Computed values

When MnSnAl in P42/mmc (on the lattice of MnGaAl) is calculated with DFT-HSE06 (remark: doubtful; without LO-TO splitting), the top zone-centre optical mode is 344 cm⁻¹. When SrBiAsO6 in P312 is calculated with DFT-r2SCAN (remark: without LO-TO splitting), the top zone-centre optical mode is 662 cm⁻¹. We ran DFT (LDA) on HgPbS2 in P-4m2 (at 2 gigapascals) (remark: without LO-TO splitting) and found that its top zone-centre optical mode is 272 cm⁻¹. When Ga7NP6 in I-4m2 is calculated with DFT-r2SCAN (remark: without LO-TO splitting), the top zone-centre optical mode is 470 cm⁻¹. We ran DFT-PBEsol on LuZnPO in R-3m (-0.8% uniaxial strain along [1-100]) (remark: without LO-TO splitting) and found that its top zone-centre optical mode is 479 cm⁻¹. We ran PET-OMat-S (machine-learned potential) on SnGe5Si2 in Cmm2 (+3% biaxial strain in the (001) plane) (remark: without LO-TO splitting) and found that its top zone-centre optical mode is 346 cm⁻¹. When ZnAl4Sb4S in R3m is calculated with PET-OMat-S (machine-learned potential) (remark: without LO-TO splitting), the top zone-centre optical mode is 421 cm⁻¹. When Co4Si in I4/m (-1.5% [001] uniaxial strain) is calculated with DFT-r2SCAN (remark: without LO-TO splitting), the top zone-centre optical mode is 325 cm⁻¹.